Crystal & System & Method & Remark & ⁴⁷Ti quadrupolar coupling constant [MHz] \\
\hline
rutile (O2Ti) & point defect Rh_{Ti}, charge +2, spin 3/2, about C2 symmetry, nucleus: Ti with 6 O at 1.80 to 2.19 Å, 3.07 Å from the atom with the most spin, mean of 2 alike & PBEsol on HSE06 geometries & not checked against measurements; the ground state is unsure & 18.4 \\